## CsCl-type HgNd
r²SCAN results
electrons per atom (filled shells, Nd 5d): 2.5
band centre from the Fermi level (filled shells, Nd 5d): -1.66 eV
electrons per atom (filled shells, Hg 5d): 9.9
band centre from the Fermi level (filled shells, Hg 5d): -7.64 eV